First-principles data

When an O atom (bonded to 1 In, 1 Ga and 1 Zn; 3.16 Å from the defect) at an O vacancy holding one H (charge -1; as H on metal; the missing O was bonded to 2 In, 1 Ga and 1 Zn; nearest metals In at 1.7 Å, Ga at 1.8 Å, Zn at 2.3 Å, In at 2.5 Å and Zn at 3.8 Å) in amorphous 4:1:1 indium-gallium-zinc oxide is calculated with DFT (r2SCAN) (remark: such values missed their lab check; a learned potential made the glass; metals trap two of the electrons, and in HSE06 such forms are almost never as stable as charge +1), the oxygen-17 quadrupolar coupling C_Q is 5.69 MHz and the electric-field-gradient (EFG) asymmetry η is 0.17.